Computed values

r²SCAN gives CsBiO2 (C2/c) a computed E_g (direct) of 2.75 eV.
PET-MAD, harmonic (on a structure that the potential relaxed and DFT didn't) predicts that Li2InSn (Fm-3m) has a lowest Γ-point optical phonon frequency from a machine-learned potential (negative if imaginary) of 75 1/cm, a highest Γ-point phonon frequency without LO-TO splitting (machine-learning potential) of 296 1/cm, a lowest vibrational wavenumber among modes that double the unit cell (machine-learned force field, negative when imaginary) of -25 1/cm, a most negative phonon frequency (MLIP, 0 if no imaginary modes) of -25 1/cm and a highest phonon frequency from a machine-learned interatomic potential of 327 1/cm.
r²SCAN gives ScTiMo2C4 (Pnnm) a net spin moment of 0.00 μ_B/atom.
r²SCAN gives RbGeCl3 (P21/m) a net spin moment of 0.00 μ_B/atom.
r2SCAN+rVV10 gives MgBe3Ge2O8 (P3) a lowest optical phonon frequency ω_opt(Γ) of -49 1/cm and a highest Γ-point phonon frequency including LO–TO splitting of 1072 1/cm.
r²SCAN gives Cs2LiVS4 (Fddd) a mass per unit volume of 3.00 g/cm3 and a cohesion energy of 3.85 eV atom⁻¹.
PET-MAD, in a cluster expansion on structures that the potential relaxed and DFT didn't predicts that kawazulite (Bi2Te2Se) (pair: Se Te) (remark: or higher) has a temperature of complete disorder from a cluster expansion fitted to a machine-learned potential of 4000 K.
r²SCAN predicts that silver perrhenate (Imma) has a net spin moment of 0.00 μ_B/atom.